DFT results

layered LiRhO2 in R-3m, (11-20) surface, 7.6 Å film | HSE | electron affinity 4.0 eV